When 3L-WS₂ in the AbA/BcB/CaC configuration (site order bottom to top, uppercase = anion, symmetric double-gate doping, Tel = 300 K, fixed ions) is calculated with rev-vdW-DF2 (remark: not checked against measurements), the share of the carriers on layer 1 from the bottom with 1×10¹³ electrons per cm² is 0.40, the share of the carriers on layer 2 from the bottom with 1×10¹³ electrons per cm² is 0.42, the share of the carriers on layer 3 from the bottom with 1×10¹³ electrons per cm² is 0.18, the share of the carriers on layer 1 from the bottom with 3×10¹³ electrons per cm² is 0.39, the share of the carriers on layer 2 from the bottom with 3×10¹³ electrons per cm² is 0.38 and the share of the carriers on layer 3 from the bottom with 3×10¹³ electrons per cm² is 0.23.
We ran rev-vdW-DF2 on 3L-MoS₂ in the AbA/BcB/CaC configuration (site order bottom to top, uppercase = anion, symmetric double-gate doping, Tel = 300 K, fixed ions) (remark: not checked against measurements) and found that its share of the carriers on layer 1 from the bottom with 1×10¹³ electrons per cm² is 0.41, its share of the carriers on layer 2 from the bottom with 1×10¹³ electrons per cm² is 0.42, its share of the carriers on layer 3 from the bottom with 1×10¹³ electrons per cm² is 0.17, its share of the carriers on layer 1 from the bottom with 3×10¹³ electrons per cm² is 0.40, its share of the carriers on layer 2 from the bottom with 3×10¹³ electrons per cm² is 0.38 and its share of the carriers on layer 3 from the bottom with 3×10¹³ electrons per cm² is 0.22.